DFT results

1. monoclinic Sm2MgSiO6 (space group P21/c): r2SCAN (remark: 4f levels left out) change of the gap with temperature near 300 K at a fixed lattice, with r2SCAN's phonons -0.748 meV/K
2. wurtzite zinc monosulfide: r2SCAN change of the gap with temperature near 300 K at a fixed lattice, with r2SCAN's phonons -0.461 meV/K